Simulation summary

Within DFT-PBE, Ba2LaTaO6 in R-3 (at 16 GPa) is found to have an a-axis lattice constant of 6.026 Å, a unit cell dimension c of 14.18 Å, a theoretical density of 7.712 g/cm^3, a mean nearest-neighbor separation of 2.135 Å, a d_min(O–first shell) of 1.977 Å and a longest O–neighbour distance in the first coordination sphere of 1.977 Å. Within DFT-PBEsol, InGa3As3Bi in Amm2 (at 2 GPa) is found to have an a-axis lattice constant of 4.140 Å, a unit-cell edge length b of 8.315 Å, a unit cell dimension c of 11.76 Å, a theoretical density of 6.213 g/cm^3, a mean nearest-neighbor separation of 2.478 Å and a d_min(Ga–first shell) of 2.428 Å.